First-principles data

| Compound | Space group | System | Theory | Substitution energy [eV] |
|---|---|---|---|---|
| ordered In₀.₂₅Ga₀.₇₅S | P3m1 | As-for-S substitution (As_S) (site 2 of 4), 1 in 16 | MACE-MPA-0+D3(BJ) (machine-learned potential) | 1.9 |